Calculated properties

DFT (PBEsol) predicts that a selenium dopant on a sulfur site (4-fold site) in Ir3S8 (R-3, no. 148) (1 in 24) has a DOS near E_F (about ±0.4 eV) of 0.293 states/eV per atom. r²SCAN+D3(BJ) predicts that a tin dopant on a tellurium site in 1T-NbTe2 (P-3m1, no. 164) (12.5% Sn) has a DOS near E_F (about ±0.4 eV) of 0.612 states/eV per atom. DFT-LDA predicts that Au6Cu5 (Immm) has a DOS near E_F (about ±0.4 eV) of 0.279 states/eV per atom. DFT (PBEsol) gives SrCaMg2Co2Ga4 (P4/mmm) a DOS near E_F (about ±0.4 eV) of 0.595 states/eV per atom, a spin polarization near the Fermi level of 1.38 % and a maximum local spin moment of 0.183 μ_B. BEEF-vdW predicts that MnCoPd2Ni8 (P-1, no. 2) has a DOS near E_F (about ±0.4 eV) of 1.262 states/eV per atom, a spin polarization near the Fermi level of -55.81 % and a maximum local spin moment of 3.385 μ_B. r2SCAN meta-GGA gives YCrPt6 (P4/mmm, no. 123) a DOS near E_F (about ±0.4 eV) of 0.937 states/eV per atom, a spin polarization near the Fermi level of 35.41 % and a maximum local spin moment of 3.295 μ_B. DFT (PBEsol) gives a rubidium dopant on a cesium site in CsKPt2O4 (Pm, no. 6) (1 in 4) (remark: doubtful: it relaxed to a cell whose proportions differ from the given one's by over 8%) a DOS near E_F (about ±0.4 eV) of 0.546 states/eV per atom. r²SCAN+D3(BJ) predicts that a neutral hafnium vacancy defect (next to 3 S) in Hf3S3Se2Te (P3m1, no. 156) (36-atom cell) has a DOS near E_F (about ±0.4 eV) of 0.112 states/eV per atom. DFT-LDA gives a neutral hydrogen interstitial in Zr3AlO (Cmcm, no. 63) (30-atom cell) a DOS near E_F (about ±0.4 eV) of 0.597 states/eV per atom. r²SCAN+rVV10 gives a cadmium dopant on a palladium site in Zr2PdAu3 (P4mm, no. 99) (1 in 4) a DOS near E_F (about ±0.4 eV) of 0.451 states/eV per atom. HISS gives a neutral Ge vacancy (site 1 of 6) in Sn5Ge6Si5 (P3m1) (64-atom cell) a DOS near E_F (about ±0.4 eV) of 0.100 states/eV per atom. DFT-LDA predicts that a neutral zirconium-on-yttrium antisite (site 2 of 3) in Y5ZrSb6 (C2/m, no. 12) (36-atom cell) has a DOS near E_F (about ±0.4 eV) of 0.344 states/eV per atom. HSE12s gives Ba2TiRuO6 (P4/mmm) a DOS near E_F (about ±0.4 eV) of 0.315 states/eV per atom. rVV10 predicts that 1T-SiTe2 has a DOS near E_F (about ±0.4 eV) of 0.537 states/eV per atom. r2SCAN meta-GGA gives an iridium dopant on a cobalt site in CaCoNiGe2 (I-4m2, no. 119) (1 in 5) a DOS near E_F (about ±0.4 eV) of 0.455 states/eV per atom, a spin polarization near the Fermi level of 8.57 %, a total spin moment m_s of the cell of 4.994 μ_B and a maximum local spin moment of 1.135 μ_B. TM gives a neutral sulfur vacancy defect (next to 6 Y) in MgY2S3 (P-3m1, no. 164) (24-atom cell) a DOS near E_F (about ±0.4 eV) of 0.348 states/eV per atom.